Crystal & Space group & Method & Mean atomic volume [A^3/atom] \\
\hline
Au$_3$Ag & P6$_3$/mmc & SevenNet-l3i5 (machine-learned potential) & 18.1 \\